## Ta5Ge3 [I4/mcm]
r2SCAN meta-GGA results
energy of the cheapest swap of two unlike atoms: 3.63 eV

## Nd2GaTe [R-3m], elements: metals
r2SCAN meta-GGA results
energy of the cheapest swap of two unlike atoms: 0.58 eV